Simulation summary

[r²SCAN+U] LaCrF7 (space group P21/c): F 2p orbital occupancy per atom = 5.5, band center ε_2p − E_VBM of occupied F states = -2.77 eV
[r2SCAN meta-GGA] DyS2 (space group P4/nmm): Dy 5d orbital occupancy per atom = 1.9, S 3p orbital occupancy per atom = 4.5, DOS-weighted average of E − E_F over occupied S 3p states = -3.48 eV